{"formula": "Mg2YIn5O2", "sg": "I4/mmm, tetragonal", "xc": "DFT-r2SCAN", "remark": "doubtful: the cell and its end members may not have kept one structure", "alloy formation enthalpy from the Pm-3m parent compounds MgY3O and MgIn3O [meV atom⁻¹]": -151.1}
{"formula": "MgY2InO", "sg": "P4/mmm, tetragonal", "xc": "MACE-MPA-0 (machine-learned potential)", "remark": "doubtful: the cell and its end members may not have kept one structure", "alloy formation enthalpy from the Pm-3m parent compounds MgY3O and MgIn3O [meV atom⁻¹]": -176.4}